When enargite-type Cu3PS4 is calculated with HSE06+D3(BJ), the calculated energy band gap is 2.33 eV.
When a freestanding sheet of Sb2Te3 is calculated with GGA-PBEsol, the EA is 4.27 eV.
When monoclinic Ag3VO4 is calculated with r²SCAN+rVV10, the conduction-band effective mass is 1.42 m0.
We ran GGA-PBE on Ga4AlAs3Sb2 in No. 8 and found that its formation energy is -0.27 eV per atom.
We ran GGA-PBE on MgCdSTe in No. 160 (under biaxial strain of -0.5% in the (11-20) plane) and found that its lattice parameter a is 4.337 angstrom, its lattice parameter c is 21.46 angstrom, its mass per unit volume is 4.204 g cm⁻³, its mean nearest-neighbour (NN) spacing is 2.620 angstrom, its minimum distance from Te to its nearest neighbors is 2.781 angstrom and its distance from tellurium to the furthest atom in its first coordination sphere is 2.815 angstrom.
When KTaO3 in Pm-3m (-4.5% uniaxial strain along [111]) is calculated with r²SCAN, the static relative permittivity is 391.1. As measured, unstrained KTaO3 (cubic perovskite, Pm-3m) has a static permittivity of 242 (298 K).
We ran GGA-PBEsol on Mg5LaY4 in No. 123 (-1.5% strain applied along the [100] axis) and found that its calculated energy band gap is 0.00 eV.
When La2Mn3Ge5 in No. 72 is calculated with GGA-PBE, the lattice parameter a is 10.08 angstrom, the unit-cell parameter b is 12.52 angstrom and the lattice parameter c is 5.981 angstrom.